[r2SCAN] LiNi2F5 (space group Cmcm): mean surface energy of the equilibrium morphology = 0.529 J m⁻², largest {hkl} Wulff area fraction = 49 %, flatness of the minimum-surface-energy crystal shape = 1.32, elongation of the equilibrium morphology = 1.09, sphericity of the Wulff shape = 0.87, formation energy of a 5 nm nanoparticle = -2.368 eV per atom
[HSE06] HgIn4Se3 (space group Pmn21, #31): calculated electronic band gap = 0.13 eV